Calculated properties

GePb₃C₃Sn(112̄0) (P3m1), 9.9 Å thin film
functional: AM05
remark: doubtful: it includes the strain energy of another functional's geometry
surface formation energy: 0.80 J/m2